Calculated properties

Task: estimate the DFT (PBEsol) result for Co3IrPt4Si4 in I-42m, #121.
Answer: atomic volume 13.0 Å³/atom

Task: estimate the r2SCAN meta-GGA result for W4Rh5Zn in P4/mmm.
Answer: atomic volume 14.4 Å³/atom